| compound | space group | functional | formation energy from the elements [eV/atom] |
|---|---|---|---|
| nickel stannate (NiSnO3) | #31 | r²SCAN+U+rVV10 | -1.64 |